DFT results

compound	space group	system	method	calculated energy band gap [eV]
Pb3HgSTe3	Amm2	-	DFT-HSE06	1.04
Ni2Ru4NbTa	#139	-	DFT-PBEsol	0.00
HgCdS2	#156	1 + 1 superlattice	r2SCANh	1.12
YCa2SbO6	R3	-	DFT-PBEsol	3.80